Simulation summary

Compound & Symmetry & Case & Functional & V/N [Å³ per atom] \\
\hline
AgMoBaP$_3$ & P1 & NM calculation & r²SCAN & 22.1 \\